crystal, symmetry, system, functional, remark, electron effective mass [electron masses], measured
GeSi₂C₃, P6₃mc, -, GFN1-xTB (tight binding), -, 0.62, -
HfPtS₄, P2/m, -4.5% uniaxial strain along [001], DFT-LDA, doubtful, 0.43, -
GaAl3P4, Cc, -, DFT-LDA, doubtful, 0.34, -
SiO2, P6422, +1.5% biaxial strain in the (0001) plane, DFT (PBEsol), -, 0.52, "SiO2 (amorphous): electron mass = 0.5 m_e (film, tunnelling effective mass, thermally grown thin oxide, Fowler-Nordheim tunnelling)"
ScInAl2N4, I-4, -, revTPSS, -, 0.29, -
LiLa₄AuO₈, Cmmm, "+4.5% uniaxial strain along [001], other dimensions held", DFT (PBE), -, 1.19, -
MnSiN2, Pna21, -, r2SCAN meta-GGA, -, 2.65, -
SnGe₃O₄, Pm, -, rev-vdW-DF2, -, 0.59, -
HfNiGe, F4̄3m, -, DFT (PBE), -, 0.63, -
ZrO₂ (zirconium oxide), Pca2₁, -, r2SCAN meta-GGA, doubtful, 2.04, -
AlB₃P₄, P4̄3m, +1.5% uniaxial strain along [111], PW91, -, 0.38, -
W3MoS2Se6, Pm, -, GFN1-xTB (tight binding), doubtful, 0.74, -
SnSiO4, P21, +0.75% shear strain between [001] and [010], r2SCAN meta-GGA, -, 0.57, -
KAuTe5, Ibam, -, DFT (PBEsol), -, 0.34, -
Al₂BP₃, P3m1, -, DFT (PBEsol), -, 0.35, -
Bi₂Te₃ (bismuth(III) telluride), R3̄m, -0.75% biaxial strain in the (0001) plane, PBE+D3(BJ), doubtful: the gap is so narrow that the bands may be inverted, 0.08, "unstrained Bi2Te3 (tetradymite, R-3m): electron mass = 0.58 m_e (density-of-states)"